First-principles data

Sc4PdCuGa2 (No. 166) by r²SCAN => Sc 3d electron count per atom (filled states) 1.8, mean energy of the filled scandium 3d states measured from the Fermi level -1.99 eV, Pd 4d electron count per atom (filled states) 9.3, mean energy of the filled palladium 4d states measured from the Fermi level -3.53 eV, Cu 3d electron count per atom (filled states) 9.7, mean energy of the filled copper 3d states measured from the Fermi level -3.12 eV
RbGeSbSe3 (No. 11) by r2SCAN+rVV10 => Rb 4p electron count per atom (filled states) 6.0, Rb 4p-band center vs. VBM (occupied states) -11.48 eV, Ge 4s electron count per atom (filled states) 1.7, Ge 4s-band center vs. VBM (occupied states) -7.42 eV, Ge 4p electron count per atom (filled states) 2.2, Sb 5s electron count per atom (filled states) 2.0
Tl(NH3)2Br (C2/c) by r2SCAN+rVV10 => Tl 6s electron count per atom (filled states) 1.9, Tl 6s-band center vs. VBM (occupied states) -3.09 eV, Tl 6p electron count per atom (filled states) 0.8, Tl 6p-band center vs. VBM (occupied states) -1.44 eV, N 2p electron count per atom (filled states) 4.3, N 2p-band center vs. VBM (occupied states) -5.11 eV
Sr4RhO6 (No. 167) by r²SCAN => Rh 4d electron count per atom (filled states) 7.0, Rh 4d-band center vs. VBM (occupied states) -3.36 eV, O 2p electron count per atom (filled states) 5.2, O 2p-band center vs. VBM (occupied states) -2.62 eV
Gd2In (No. 194) by r²SCAN => In 5p electron count per atom (filled states) 2.4, mean energy of the filled indium 5p states measured from the Fermi level -1.23 eV
CsGa3I8 (No. 12) by r2SCAN+rVV10 => Cs 5p electron count per atom (filled states) 6.0, Cs 5p-band center vs. VBM (occupied states) -8.09 eV, Ga 4s electron count per atom (filled states) 1.4, Ga 4s-band center vs. VBM (occupied states) -5.40 eV, Ga 4p electron count per atom (filled states) 1.6, I 5p electron count per atom (filled states) 5.2
CoRh4Zn2Sn (No. 123) by r²SCAN => Co 3d electron count per atom (filled states) 7.5, mean energy of the filled cobalt 3d states measured from the Fermi level -2.99 eV, Rh 4d electron count per atom (filled states) 8.6, mean energy of the filled rhodium 4d states measured from the Fermi level -2.50 eV, Zn 3d electron count per atom (filled states) 10, mean energy of the filled zinc 3d states measured from the Fermi level -7.16 eV
Ca2PtSb2 (No. 12) by r2SCAN+rVV10 => Pt 5d electron count per atom (filled states) 9.3, mean energy of the filled platinum 5d states measured from the Fermi level -3.55 eV, Sb 5s electron count per atom (filled states) 1.7, mean energy of the filled antimony 5s states measured from the Fermi level -9.82 eV, Sb 5p electron count per atom (filled states) 4.1, mean energy of the filled antimony 5p states measured from the Fermi level -3.16 eV